Simulation summary

[r²SCAN] H diffusion along the coincidence interface of Mo(001) with TiN(001), matched at 8:9 surface cells, rotated by 45°, TiN strained by -0.7% and -0.7% (remark: this method missed its lab check; an idealized interface): segregation energy relative to the most stable site in bulk Mo (negative = favourable) = -0.74 eV